Simulation summary

Compound	Symmetry	Theory	Atomic volume [Å^3/atom]
tetragonal Ga₂Y₃Ge₃	No. 108	DFT-r2SCAN	21
ReTe2	P-1	r2SCAN+rVV10	26